A (001) thin film of Sc₅Bi₄Se (about 15 Å thick, orientation given in the ordered crystal's axes, with antimony in place of the outermost bismuth) was studied in optPBE-vdW, where its calculated E_gap equals 0.0 eV.

Within HISS+SOC, a (112̄0)-oriented surface of rhombohedral MgZn₃Se₃Te [R3m, #160] (10.3 Å thick film) is found to have a calculated E_gap of 2.8 eV.

tetragonal Cd₂TiO₄ [P4₃22, #95] was studied in HSE06, where its calculated E_gap equals 3.4 eV.

Within HSE06, the (11-20) surface of RuNi3Cu2 [P3m1] (6.3 Å film) is found to have a calculated E_gap of 0.0 eV.

A (100)-oriented surface of tetragonal YTi₂Ga₂ [I4/mmm, #139] (6.0 Å thick film) was studied in HISS, where its calculated E_gap equals 0.0 eV.

A (100)-oriented surface of tetragonal V₈Cr [I4/mmm, #139] (13.3 Å thick film) was studied in HSE06, where its calculated E_gap equals 0.0 eV.

Within rev-vdW-DF2, monoclinic Sc₃TeSe [P2₁/m, #11] is found to have a calculated E_gap of 0.0 eV.

monoclinic NbPtS₄ [P2/m, #10] was studied in HLE17, where its calculated E_gap equals 0.0 eV.

monoclinic Ca₃Zn₂As₄ [C2/m, #12] was studied in HSE06, where its calculated E_gap equals 0.0 eV.

Within HSE06, Cr2Co2NiPt3 [Fmmm] (remark: doubtful: the cell isn't fully relaxed) is found to have a calculated E_gap of 0.0 eV.

The (100) surface of Co3Al2B2 [Cmmm] (4.4 Å film) was studied in PBEsol+DMFT, where its calculated E_gap equals 0.0 eV.

Within HSE06, a (100)-oriented surface of monoclinic Sr₂SiO₄ (strontium orthosilicate) [P2₁/m, #11] (10.4 Å thick film) is found to have a calculated E_gap of 4.6 eV.